CaB2S4 [P2_1/c] by r²SCAN -> bulk modulus 51 GPa
Cs2AlF6 [Fm-3m] by r²SCAN -> volume 20.0 Å3/atom
YIr4Ga6 [P-6m2] by r²SCAN -> PDOS(E_F) of yttrium 4d orbitals per eV per atom of Y 0.58, PDOS(E_F) of iridium 5d orbitals per eV per atom of Ir 0.40, PDOS(E_F) of gallium 4s orbitals per eV per atom of Ga 0.047, PDOS(E_F) of gallium 4p orbitals per eV per atom of Ga 0.28
La3SbSe2 [P-3m1] by HSE06 -> calculated energy band gap 0.00 eV